First-principles data

gas-phase DEA channel HfCl2(OH) + e⁻ → HfCl2 + OH⁻ by r2SCAN-D4//ωB97X-D3(BJ) (remark: not checked against measurements) -> minimum energy thermochemically required for the reaction at 0 K 4.20 eV
Mo(C6H6)(CO)3* dissociation into Mo(CO)3* and C6H6* on O-precovered Mo(110) (11.4 O/nm²), 1.75 nm² of surface per periodic cell by harmonic transition-state theory on rev-vdW-DF2 (remark: this method missed its lab check on clean surfaces' barriers; the layer rearranges into a higher form than its reference, and a lower one may exist; the layer has a lower arrangement that the search missed; the surface itself rearranges; only an estimate, as no saddle converged) -> log10 of the forward rate constant in s⁻¹ at 200 °C -13.5, log10 of the forward rate constant in s⁻¹ at 300 °C -8.8, log10 of the forward rate constant in s⁻¹ at 400 °C -5.5, lg(k_rev/s⁻¹) at 300 °C, site-normalised, unit coverages -8.3
the gas-phase dissociation FeCpCl(CO)⁺ → FeCpCl⁺ + CO by ωB97M-V//ωB97X-D3(BJ) (remark: not checked against measurements; a ground state's spin is unsure; spin-contaminated) -> dissociation energy at 0 K 1.05 eV
zinc-blende GaP, Tc on Ga's site, net spin 1 μB at charge +1 and 0 μB at charge 0 by HISS (remark: such values missed their lab check) -> relaxation energy in charge state +1, from the equilibrium geometry of charge state 0 0.10 eV, mean number of phonons emitted (Huang–Rhys factor) on relaxing in charge state +1 from the charge 0 geometry 3.7, effective phonon energy at charge +1, +1/0 configuration coordinate 24 meV, relaxation energy in charge state 0, from the equilibrium geometry of charge state +1 0.10 eV, mean number of phonons emitted (Huang–Rhys factor) on relaxing in charge state 0 from the charge +1 geometry 3.6, effective phonon energy at charge 0, +1/0 configuration coordinate 26 meV
monoclinic HZO in Pc, Cu(Hf), polar orthorhombic phase, Hf and Zr in alternate (001) planes, charge +1, spin 2, about C1 symmetry by PBEsol on HSE06 geometries (remark: this charge is never the stable one; a lower, rearranged state exists; not a gapped ground state in this method) -> spin population summed over all Cu atoms 0.90 electrons, spin population summed over all Hf atoms -0.02 electrons, spin population summed over all O atoms 3.13 electrons, spin population summed over all Zr atoms -0.02 electrons
H/Si0.5Ge0.5(100)-(2×1) with two H per dimer, one on each atom, O atom (bonded to 2 Si of the surface) of reacted N2O (split into N2 (with no bond to the surface) and O (on Si)), areal coverage of 0.82 per square nanometer by HSE06 ΔSCF on r2SCAN+rVV10 geometries (remark: not checked against measurements; one random arrangement of the alloy; other products may be lower) -> O 1s core-electron binding energy shift (ΔCEBE) relative to O bound to N in an isolated N2O molecule -5.94 eV
(201) cubic cobalt monosilicide surface in P213, outer planes as cut: Co/Co/Co/Co at depths of 0.0/0.2/0.6/0.7 Å by optB88-vdW//rev-vdW-DF2 (remark: not checked against measurements) -> surface energy (at mid-range chemical potentials) 3.01 J m-2
diamond (carbon), Ar(i), lowest-energy state along the hop path by DFT (r2SCAN) (remark: this method missed its lab check) -> Ω_rel at q = 0 18.5 Å3
an O vacancy near the interface of amorphous ZrO2 on amorphous Al2O3, 1.8 Å into the amorphous ZrO2 from interface 1, at a site bonded to 4 Zr by DFT (r2SCAN) (remark: one site in one model; a lower structure may be missing; the same calculation in HSE06 missed its lab check) -> effective electron correlation energy, U_eff, of the defect in charge state +1 0.13 eV
gas-phase reaction Ge(SiMe3)4 → Ge(SiMe3)3 + SiMe3 by r2SCAN-D4//PBE0-D3(BJ) -> bond-breaking enthalpy at 298 K 287.2 kJ mol⁻¹
α-Al2O3 (0001) (hydroxylated, bridging OH: 15.3 nm⁻²), surface O atom (bonded to 2 Al, and to Al of the adsorbate; accepting an H bond from O; level with the adsorbate-free surface's top heavy atom) beside the adsorbed product of the step O-AlMe2* + O3 → O-AlMe(CH2-OOOH)* (earlier: AlMe3 monomer binds at O-H and loses Me as CH4), areal coverage of 0.73 per square nanometer by r2SCAN+rVV10 (remark: the product may have lower forms) -> shortest O–Al bond length 1.80 Å, longest O-Al bond distance 1.88 Å, O–Al bond length to the adsorbate 1.79 Å, H···A distance as acceptor A in O–H···A 2.22 Å
amorphous oxide with a metal composition of In:Ga:Zn = 1:3:2, Ga atom (bonded to 4 O; 3.96 Å from the defect) at an O vacancy holding one H (charge +1; as H on metal; the missing O was bonded to 1 In, 1 Ga and 1 Zn; nearest metals Zn at 1.8 Å, In at 2.2 Å, Ga at 2.7 Å, Zn at 3.3 Å and Zn at 3.7 Å) by DFT (r2SCAN) (remark: not checked against measurements; a learned potential made the glass; without the cell's charged background, about 0.2 eV higher per unit of positive charge; with the core hole its sign may differ) -> Ga 1s BE shift (initial state only) vs. mean Ga BE of the defect-free film 0.18 eV, Ga 1s binding energy shift in the initial-state approximation, relative to the same atom without the defect 0.05 eV
T-phase (P42/nmc) ZrO2 (112) film with 16 layers of metal ions and vacuum on both sides, indices defined for lattice constants 3.6, 3.6, 5.2 Å, nothing adsorbed by r2SCAN+rVV10 (remark: not checked against measurements) -> layer-averaged bond length for cation layer 1 (layer 1 outermost, both faces averaged) 2.090 Å, layer-averaged bond length for cation layer 2 (layer 1 outermost, both faces averaged) 2.116 Å, layer-averaged bond length for cation layer 3 (layer 1 outermost, both faces averaged) 2.167 Å, layer-averaged bond length for cation layer 4 (layer 1 outermost, both faces averaged) 2.141 Å, layer-averaged bond length for cation layer 5 (layer 1 outermost, both faces averaged) 2.163 Å, layer-averaged bond length for cation layer 6 (layer 1 outermost, both faces averaged) 2.153 Å
SiFI2(ads) → SiFI(ads) + I(ads) on Si-terminated NiSi2(111) by harmonic transition-state theory on RPBE//rev-vdW-DF2 -> log10 of the forward rate constant in s⁻¹ at 200 °C 4.8, log10 of the forward rate constant in s⁻¹ at 300 °C 6.2, log10 of the forward rate constant in s⁻¹ at 400 °C 7.1, lg(k_rev/s⁻¹) at 300 °C, site-normalised, unit coverages 5.2
an O vacancy near the interface of amorphous Al2O3 on amorphous In3GaZn2O8, 1.3 Å into the amorphous Al2O3 from interface 1, total charge +1, reaction: H in the O vacancy → the vacancy + H on a nearby anion by r2SCAN + transition-state theory with a kT/h prefactor (remark: one path at one site in one model; an end point may not be fully relaxed; not checked against measurements) -> log10 of the ZPE-corrected reverse rate constant in s⁻¹ at 125 °C 1.1, log10 of the ZPE-corrected reverse rate constant in s⁻¹ at 400 °C 6.2
solid Zn(C12H27N2Si)(Et) (C12H27N2Si has SMILES CC(C)(C)[N-][Si](C)(C)CN1CCCCC1), molecular solid crystallizing in P-1, primitive cell containing 2 formula units by r2SCAN+rVV10//rev-vdW-DF2 (remark: the same calculation in rev-vdW-DF2 missed its lab check on differences between like compounds) -> magnitude of the static lattice energy (vibrations neglected) 123.1 kJ mol⁻¹, Δ_subH at 298 K (approximated by static Δ_subE − 2RT) 118.2 kJ mol⁻¹